{"compound": "hydroxylated (101) face of α-cristobalite SiO2 with 4.9 OH nm⁻² present as single silanols", "system": "band of the bend of OH bonded to Si (mixed with the Si-O stretch of OH bonded to Si; motion of the slab's own bonds; the higher in wavenumber of 2 such; 4 modes per cell) at the reacting site before the step O-H* + SiPh(OMe)3 → O-SiPh(OMe)2* + MeOH, simulation cell of 1.6 nm²", "method": "rev-vdW-DF2", "remark": "such values missed their lab check in r2SCAN+rVV10", "harmonic wavenumber (intensity-weighted mean) [cm-1]": 954}
{"compound": "otherwise H-terminated Si(001)-2×1", "system": "band of the wag of SiH2 bonded to two Si (mixed with the twist of SiH2 bonded to two Si; one mode per cell) at the reacting site after the step Si2H6(g) → Si2H5* + H* (at the two atoms of one dimer (bare Si and bare Si)), simulation cell of 2.4 nm²", "method": "rev-vdW-DF2", "remark": "the product may have lower forms", "harmonic wavenumber [cm-1]": 676}